r2SCAN run on rhombohedral La₄Ti₃O₁₂ (#148), interchange of one La atom and one Ti atom, charge: 0 finished: site-exchange energy for two neighboring atoms = 2.92 eV
r2SCAN run on LaPd5 (P6/mmm), La and Pd on each other's sites, charge: 0 finished: site-exchange energy for two neighboring atoms = 2.66 eV
r2SCAN+U run on monoclinic NaLaFeWO₆ (#4), interchange of one La atom and one Na atom, charge: 0 finished: site-exchange energy for two neighboring atoms = 0.88 eV
r2SCAN run on Aurivillius-phase SrBi2Ta2O9 (Cmc21), Bi and Sr on each other's sites, charge: 0 finished: site-exchange energy for two neighboring atoms = 0.82 eV